DFT results

PBEsol ΔSCF on r²SCAN+rVV10 geometries gives a Cl atom (bonded to Al, and to Si of the surface) of intact adsorbed AlCl3 on p(2×2) asymmetric-dimer phase of clean Si0.5Ge0.5(100) (adsorption density 0.82 nm⁻²) (remark: its lab check passed, but had no case like this; one random arrangement of the alloy) a Cl 2p3/2 core ionization energy (relative to the vacuum level of the surface with no adsorbate, calibrated using one experimental peak) of 204.52 eV.

HSE06 ΔSCF on r²SCAN+rVV10 geometries gives a surface Cl atom (bonded to Ti of the adsorbate; 0.8 Å below the adsorbate-free surface's top heavy atom) beside reacted Ti(OMe)4 (turned into C4H12ClO4Ti (with Cl from the slab, on Si)) on Si(100)-(2×1), with one Cl on each dimer atom (coverage 0.85 per nm²) (remark: its lab check passed, but had no case like this; other products may be lower) a Cl 2p3/2 core ionization energy (relative to the vacuum level of the surface with no adsorbate, calibrated using one experimental peak) of 203.58 eV.

PBEsol ΔSCF on r²SCAN+rVV10 geometries predicts that a Cl atom (in BCl2; bonded to B; one of 2 alike) of reacted BCl3 (split into BCl2HO (with OH from the slab, with no bond to the surface) and Cl (on Ge)) on (2×1)-reconstructed Ge(100) surface with one Ge–OH and one Ge–H per dimer, all Ge–OH on the same side of the row (adsorption density 0.78 nm⁻²) (remark: its lab check passed, but had no case like this; other products may be lower) has a Cl 2p3/2 core ionization energy (relative to the vacuum level of the surface with no adsorbate, calibrated using one experimental peak) of 204.53 eV.

PBEsol ΔSCF on r²SCAN+rVV10 geometries gives a Cl atom (bonded to 2 La of the surface; accepting an H bond from O) of reacted HCl (split into Cl (on La) and H (on O)) on clean h-La2O3(0001) surface (adsorption density 0.83 nm⁻²) (remark: its lab check passed, but had no case like this; other products may be lower; a little less sure, as it converged slowly) a Cl 2p3/2 core ionization energy (relative to the vacuum level of the surface with no adsorbate, calibrated using one experimental peak) of 202.57 eV.